Simulation summary

HSE06 run on As2Se3 (arsenic selenide) (C2/m), Au_i defect, with the pure elements as reservoirs (remark: a lower state may be missing; not checked against measurements) finished: formation energy (EF = Eg/2) = 0.94 eV, equilibrium charge state for a mid-gap Fermi level = 1 e, charge-state +3 formation energy (EF at the VB maximum) = 0.24 eV, charge-state +1 formation energy (EF at the VB maximum) = 0.43 eV, charge-state -1 formation energy (EF at the VB maximum) = 1.79 eV
r²SCAN with HSE06 band edges run on Ga3AlP4 (P-43m), As_Ga defect, an ordered alloy, with the pure elements as reservoirs (remark: not checked against measurements) finished: formation energy (EF = Eg/2) = 2.82 eV, equilibrium charge state for a mid-gap Fermi level = 1 e
HSE06 run on AlSb (aluminum antimonide) (F-43m), Au_Al defect, with the pure elements as reservoirs (remark: not checked against measurements) finished: formation energy (EF = Eg/2) = 1.47 eV, equilibrium charge state for a mid-gap Fermi level = -2 e, charge-state 0 formation energy (EF at the VB maximum) = 1.94 eV, charge-state -1 formation energy (EF at the VB maximum) = 2.39 eV, charge-state -2 formation energy (EF at the VB maximum) = 3.22 eV
r²SCAN+rVV10 with HSE06 band edges run on GaAlSb2 (P-4m2), Mg_i defect, an ordered alloy, with the pure elements as reservoirs (remark: a lower state may be missing; the guest may have taken a host atom's site; not checked against measurements) finished: formation energy (EF = Eg/2) = 0.98 eV, equilibrium charge state for a mid-gap Fermi level = 0.00 e
HSE06 run on MgZn3Se4 (P-43m), Y_Zn defect, an ordered alloy, with the pure elements as reservoirs (remark: a hybrid suits this metal reservoir poorly; not checked against measurements) finished: formation energy (EF = Eg/2) = -1.96 eV, equilibrium charge state for a mid-gap Fermi level = 1 e, charge-state +1 formation energy (EF at the VB maximum) = -3.28 eV
rev-vdW-DF2 with HSE06 band edges run on cadmoselite (cadmium selenide), Ir_Cd defect, with the pure elements as reservoirs (remark: not checked against measurements) finished: formation energy (EF = Eg/2) = 3.39 eV, equilibrium charge state for a mid-gap Fermi level = 1 e
r²SCAN with HSE06 band edges run on Zn4SeS3 (P-43m), Au on Zn's site, an ordered alloy, with the pure elements as reservoirs (remark: not checked against measurements) finished: formation energy (EF = Eg/2) = 2.56 eV, equilibrium charge state for a mid-gap Fermi level = -1 e
r²SCAN with HSE06 band edges run on HfZrO4 (HZO) (Cmmm), K_Zr defect, with the pure elements as reservoirs (remark: not checked against measurements) finished: formation energy (EF = Eg/2) = 8.64 eV, equilibrium charge state for a mid-gap Fermi level = -3 e
r²SCAN+rVV10 with HSE06 band edges run on rhombohedral bismuth telluride, substitutional vanadium on the bismuth site, with the pure elements as reservoirs (remark: not checked against measurements) finished: formation energy (EF = Eg/2) = -0.23 eV, equilibrium charge state for a mid-gap Fermi level = -1 e
r²SCAN with HSE06 band edges run on cubic aluminum phosphide, Bi_P defect, with the pure elements as reservoirs (remark: not checked against measurements) finished: formation energy (EF = Eg/2) = 2.34 eV, equilibrium charge state for a mid-gap Fermi level = 0.00 e
HSE06 run on GaAl3P4 (P-43m), Sb_Ga defect, an ordered alloy, with the pure elements as reservoirs (remark: not checked against measurements) finished: formation energy (EF = Eg/2) = 2.68 eV, equilibrium charge state for a mid-gap Fermi level = 2 e, charge-state +2 formation energy (EF at the VB maximum) = 0.38 eV, charge-state +1 formation energy (EF at the VB maximum) = 1.56 eV, charge-state 0 formation energy (EF at the VB maximum) = 3.15 eV
rev-vdW-DF2 with HSE06 band edges run on InAl7N8 (Cm), Li_In defect, an ordered alloy, with the pure elements as reservoirs (remark: an unsure finite-size correction; not checked against measurements) finished: formation energy (EF = Eg/2) = 0.71 eV, equilibrium charge state for a mid-gap Fermi level = -2 e
HSE06 run on Mg3CdTe4 (P-43m), Se on Te's site, an ordered alloy, with the pure elements as reservoirs (remark: not checked against measurements) finished: formation energy (EF = Eg/2) = -0.58 eV, equilibrium charge state for a mid-gap Fermi level = 0.00 e, charge-state 0 formation energy (EF at the VB maximum) = -0.58 eV
HSE06 run on Al2SbAs (P-4m2), P_As defect, an ordered alloy, with the pure elements as reservoirs (remark: not checked against measurements) finished: formation energy (EF = Eg/2) = -0.09 eV, equilibrium charge state for a mid-gap Fermi level = 0.00 e, charge-state 0 formation energy (EF at the VB maximum) = -0.09 eV
r²SCAN with HSE06 band edges run on ceria (CeO2) (Fm-3m), B on O's site, with the pure elements as reservoirs (remark: an unsure finite-size correction; not checked against measurements) finished: formation energy (EF = Eg/2) = -1.03 eV, equilibrium charge state for a mid-gap Fermi level = 5 e
rev-vdW-DF2 with HSE06 band edges run on Ga7AlAs8 (F-43m), B on As's site, an ordered alloy, on the 16e site with 4 Ga neighbours at a mean 2.46 Å, with the pure elements as reservoirs (remark: not checked against measurements) finished: formation energy (EF = Eg/2) = 1.91 eV, equilibrium charge state for a mid-gap Fermi level = -2 e
rev-vdW-DF2 with HSE06 band edges run on rhombohedral Bi2Se3 (R-3m), interstitial Ni, with the pure elements as reservoirs (remark: a lower state may be missing; not checked against measurements) finished: formation energy (EF = Eg/2) = 0.66 eV, equilibrium charge state for a mid-gap Fermi level = 0.00 e
HSE06 run on rutile magnesium fluoride (P4_2/mnm), Ar_i defect, with the pure elements as reservoirs (remark: a lower state may be missing; not checked against measurements) finished: formation energy (EF = Eg/2) = 5.22 eV, equilibrium charge state for a mid-gap Fermi level = 0.00 e, charge-state 0 formation energy (EF at the VB maximum) = 5.22 eV
HSE06 run on B-niobium(V) oxide (C2/c), K_i defect, with the pure elements as reservoirs (remark: a lower state may be missing; not checked against measurements) finished: formation energy (EF = Eg/2) = -0.19 eV, equilibrium charge state for a mid-gap Fermi level = 1 e, charge-state +1 formation energy (EF at the VB maximum) = -2.23 eV
HSE06 run on MgAl2O4 spinel (Fd-3m), Ba on Al's site, with the pure elements as reservoirs (remark: a lower state may be missing; not checked against measurements) finished: formation energy (EF = Eg/2) = 7.09 eV, equilibrium charge state for a mid-gap Fermi level = -1 e, charge-state +2 formation energy (EF at the VB maximum) = 7.72 eV, charge-state +1 formation energy (EF at the VB maximum) = 8.03 eV, charge-state 0 formation energy (EF at the VB maximum) = 9.10 eV, charge-state -1 formation energy (EF at the VB maximum) = 10.69 eV
r²SCAN+rVV10 with HSE06 band edges run on MgZnSe2 (P-4m2), Sr on Zn's site, an ordered alloy, with the pure elements as reservoirs (remark: not converged with the cell's size; not checked against measurements) finished: formation energy (EF = Eg/2) = -1.72 eV, equilibrium charge state for a mid-gap Fermi level = 0.00 e
rev-vdW-DF2 with HSE06 band edges run on Al8SbAs7 (F-43m), Si_i defect, an ordered alloy, with the pure elements as reservoirs (remark: a lower state may be missing; not checked against measurements) finished: formation energy (EF = Eg/2) = 3.06 eV, equilibrium charge state for a mid-gap Fermi level = 2 e
HSE06 run on LiNbO3-type lithium tantalate, Fe_Ta defect, with the pure elements as reservoirs (remark: a hybrid suits this metal reservoir poorly; not checked against measurements) finished: formation energy (EF = Eg/2) = 6.32 eV, equilibrium charge state for a mid-gap Fermi level = -2 e, charge-state +4 formation energy (EF at the VB maximum) = 4.25 eV, charge-state +3 formation energy (EF at the VB maximum) = 4.91 eV, charge-state 0 formation energy (EF at the VB maximum) = 8.70 eV, charge-state -2 formation energy (EF at the VB maximum) = 11.74 eV
HSE06 run on antimonselite (antimony triselenide), Ag_i defect, with the pure elements as reservoirs (remark: a lower state may be missing; not checked against measurements) finished: formation energy (EF = Eg/2) = 0.47 eV, equilibrium charge state for a mid-gap Fermi level = 1 e, charge-state +3 formation energy (EF at the VB maximum) = -0.81 eV, charge-state +1 formation energy (EF at the VB maximum) = -0.25 eV, charge-state -1 formation energy (EF at the VB maximum) = 2.15 eV
HSE06 run on cristobalite-like germanium diselenide (I-42d), Mo_i defect, with the pure elements as reservoirs (remark: a lower state may be missing; a hybrid suits this metal reservoir poorly; not checked against measurements) finished: formation energy (EF = Eg/2) = 1.85 eV, equilibrium charge state for a mid-gap Fermi level = 1 e, charge-state +3 formation energy (EF at the VB maximum) = -1.00 eV, charge-state +2 formation energy (EF at the VB maximum) = -0.57 eV, charge-state +1 formation energy (EF at the VB maximum) = 0.63 eV, charge-state 0 formation energy (EF at the VB maximum) = 2.25 eV
HSE06 run on luzonite Ga3AlAs4, Y_Ga defect, an ordered alloy, with the pure elements as reservoirs (remark: a hybrid suits this metal reservoir poorly; not checked against measurements) finished: formation energy (EF = Eg/2) = -0.39 eV, equilibrium charge state for a mid-gap Fermi level = 0.00 e, charge-state 0 formation energy (EF at the VB maximum) = -0.39 eV
rev-vdW-DF2 with HSE06 band edges run on BiSbTe3 (P2/m), B_Bi defect, an ordered alloy, with the pure elements as reservoirs (remark: an unsure finite-size correction; not checked against measurements) finished: formation energy (EF = Eg/2) = 2.27 eV, equilibrium charge state for a mid-gap Fermi level = 0.00 e
HSE06 run on MgZn7Se8 (F-43m), Al_Zn defect, an ordered alloy, on the 24g site with 4 Se neighbours at a mean 2.46 Å, with the pure elements as reservoirs (remark: not checked against measurements) finished: formation energy (EF = Eg/2) = -0.39 eV, equilibrium charge state for a mid-gap Fermi level = 1 e, charge-state +1 formation energy (EF at the VB maximum) = -1.64 eV
rev-vdW-DF2 with HSE06 band edges run on Al4Sb3As (P-43m), Zr on Al's site, an ordered alloy, with the pure elements as reservoirs (remark: not checked against measurements) finished: formation energy (EF = Eg/2) = 1.10 eV, equilibrium charge state for a mid-gap Fermi level = 1 e
r²SCAN with HSE06 band edges run on HfSiO4 (hafnium silicate) (I4_1/amd), Cd_Hf defect, with the pure elements as reservoirs (remark: not checked against measurements) finished: formation energy (EF = Eg/2) = 7.87 eV, equilibrium charge state for a mid-gap Fermi level = -2 e
r²SCAN with HSE06 band edges run on rhombohedral BaTiO3 (R3m), vanadium (V, which isn't a vacancy) on Ti's site, with the pure elements as reservoirs (remark: not checked against measurements) finished: formation energy (EF = Eg/2) = 1.69 eV, equilibrium charge state for a mid-gap Fermi level = 1 e
rev-vdW-DF2 with HSE06 band edges run on zinc-blende ZnSe (F-43m), Pb_Zn defect, with the pure elements as reservoirs (remark: not checked against measurements) finished: formation energy (EF = Eg/2) = 1.84 eV, equilibrium charge state for a mid-gap Fermi level = 0.00 e